Computed values

HSE06 hybrid DFT predicts that a V_N–H complex near the SiO₂/polar GaN interface (Ga-face GaN(0001)/SiO₂, interface no. 1, 1.3 Å on the GaN side) (remark: one site in one model; the defect moves or rebonds away from this site; includes a wider rearrangement of the stack; its depth differs with its charge; not checked against measurements) has a binding energy (positive if bound) relative to interstitial H 4.8 Å into the GaN, Fermi level at the CBM of GaN of 2.59 eV.